{"compound": "S₄Tm₂Zn", "space_group": "Pnma", "method": "B3LYP", "remark": "4f levels left out", "computed least direct gap [eV]": 3.81, "experiment": "band gap = 3.6 eV (olivine type)"}